Calculated properties

formula  space group  system  functional  result
BiYO$_{4}$  P2/c, no. 13  holes  HSE06 with spin–orbit coupling  peak thermoelectric power factor per relaxation time at 300 K 8.8 ×10¹⁰ W/(m K² s); peak thermoelectric power factor per relaxation time at 600 K 17 ×10¹⁰ W/(m K² s); peak thermoelectric power factor per relaxation time at 900 K 26 ×10¹⁰ W/(m K² s)
Li6MoN4  P42/nmc  holes  HSE06 with spin–orbit coupling  largest ratio of power factor to scattering time at 300 K with a thermopower of at least 100 μV/K in magnitude 13 ×10¹⁰ W/(m K² s)